HfScGaAl (No. 74) by PBE (remark: doubtful: the cell and its end members may not have kept one structure) => energy of mixing from Sc2GaAl and Hf2GaAl in the Cmmm structure 33.28 meV/atom